We ran r²SCAN+rVV10 on HCl/anatase-TiO2(001) (coverage 0.8 nm⁻², clean starting surface) (1.28 nm² cell) (remark: a rebuilt layer, which a real surface needn't reach; the starting surface has a lower form) and found that its mean Bader charge before the modification (surface Ti bonded to 1 Cl of the added atoms) is 2.29 e, its mean Bader charge after the modification (surface Ti bonded to 1 Cl of the added atoms) is 2.26 e, its mean length of the intact back bonds to O before the modification (surface Ti bonded to 1 Cl of the added atoms) is 1.884 Å and its mean length of the intact back bonds to O after the modification (surface Ti bonded to 1 Cl of the added atoms) is 1.906 Å.
We ran RPBE on rescaled r²SCAN geometries on the C_i defect in rhodium silicide (RhSi) (space group Pnma, No. 62) (another low site, C next to 3 Si and 2 Rh, 1.43 Å from the nearest ideal Rh site) (remark: not checked against measurements) and found that its relative energy (above r2SCAN's most stable site, which has C next to 3 Si and 2 Rh, host Si displaced off the lattice sites; without zero-point energy) is 0.02 eV.
When GaN(10-10), with one OH on each top Ga and one H on each top N, after replacing 4.1 OH per nm² by Cl (0.99 nm² cell) is calculated with HSE06//r²SCAN+rVV10, the highest occupied level of the slab's upper half (relative to vacuum) is -8.03 eV and the lowest unoccupied level of the slab's upper half (relative to vacuum) is -4.19 eV.
We ran ωB97M-V//ωB97X-D3(BJ) on the gas-phase oxidative addition IrCp + CH3OH → IrH(CH3O)Cp (remark: this method missed its lab check on transition metals' reaction enthalpies; strong spin-orbit coupling is left out) and found that its reaction enthalpy at 298 K is -265.9 kJ/mol, its Gibbs energy of reaction at 100 °C and 1 bar is -194.0 kJ/mol, its Gibbs energy of reaction at 200 °C and 1 bar is -174.3 kJ/mol, its Gibbs energy of reaction at 300 °C and 1 bar is -154.8 kJ/mol and its Gibbs energy of reaction at 400 °C and 1 bar is -135.4 kJ/mol.
We ran r²SCAN+rVV10 on a single quintuple layer of Al2SeTe2 in the α-In2Se3 type with Se-Al-Te-Al-Te atomic sheets from the bottom (the polar form is the one with its fourfold metal below, uniform polarization reversal at fixed lattice, starting with the fourfold metal below and sixfold above, s is the path length over all atoms) (remark: not checked against measurements) and found that its height of the middle anion above the metals' mean at s = 0.37 Å is 0.40 Å, its height of the middle anion above the metals' mean at s = 0.75 Å is 0.37 Å, its height of the middle anion above the metals' mean at s = 1.27 Å is 0.28 Å, its height of the middle anion above the metals' mean at s = 1.63 Å is 0.22 Å, its height of the middle anion above the metals' mean at s = 2.03 Å is 0.13 Å and its height of the middle anion above the metals' mean at s = 2.52 Å is 0.00 Å.
We ran r2SCAN on an In atom (with a share of the trapped electrons; neighbours O at 2.18, 2.21, 2.25 and 2.56 Å; nearest metal In at 3.06 Å; 3.71 Å from the defect) at interstitial H (charge -1; as a hydroxyl; nearest metals Ga at 2.4 Å, In at 2.8 Å, Ga at 2.9 Å, Ga at 3.1 Å and Ga at 3.4 Å) in amorphous In-Ga-O with In:Ga = 1:2 (remark: not checked against measurements; a learned potential made the glass; metals trap two of the electrons, and in HSE06 such forms are almost never as stable as charge +1; without the cell's charged background, about 0.2 eV higher per unit of positive charge; with the core hole its sign may differ) and found that its initial-state In 1s binding-energy shift (relative to its element's mean in the defect-free film) is 0.24 eV and its initial-state In 1s binding-energy shift (relative to the same atom without the defect) is 0.06 eV.
When an O atom (of a hydroxyl; neighbours Ga at 2.05 Å (which has 3 O), Zn at 2.11 Å (4 O), In at 2.34 Å (6 O); H at 0.983 Å; 0.98 Å from the defect) at interstitial H (charge -1; as a hydroxyl; nearest metals Ga at 2.3 Å, Zn at 2.4 Å, Zn at 2.7 Å, In at 2.8 Å and Ga at 2.8 Å) in amorphous indium gallium zinc oxide with an atomic ratio of In:Ga:Zn = 1:3:2 is calculated with HSE06 ΔSCF on r²SCAN geometries (remark: a learned potential made the glass; metals trap two of the electrons, and in HSE06 such forms are almost never as stable as charge +1; includes a lasting rearrangement of the glass; without the cell's charged background, about 0.2 eV higher per unit of positive charge), the core-level O 1s binding-energy shift (relative to its element's mean in the defect-free film) is 1.40 eV.
When an O vacancy (charge +1; the missing O was bonded to 2 Ga and 2 Zn; nearest metals Zn at 1.8 Å, Zn at 1.8 Å, Ga at 2.1 Å, Ga at 2.4 Å and Ga at 3.5 Å) in amorphous Ga-Zn oxide (Ga:Zn = 2:1) is calculated with HSE06 (remark: not checked against measurements; a learned potential made the glass), the energy relative to the mean of the two neighbouring charge states (positive if this form is never stable) is 0.62 eV.